Calculated properties

1. CsRbKSb (space group F-43m): hybrid DFT (HSE06) theoretical band gap 1.68 eV
2. NbMoC2 (space group P63/mmc): DFT (r2SCAN) density 8.23 g/cm3, E_hull (compound itself excluded from the hull) 113 meV/atom, E_coh per atom 7.11 eV/atom, density of states at the Fermi level 0.54 per eV per atom
3. orthorhombic Y₂BaS₄ (space group Pnma, orthorhombic): Meep, on r²SCAN with the gap of HSE06 extinction ratio of the wire-grid polariser at a wavelength of 193 nm 36.9 dB, 193 nm transmittance as a wire-grid polarizer 23 %
4. Rb3BaYZrSb4 (space group P1): DFT (r2SCAN) enthalpy of formation -0.86 eV/atom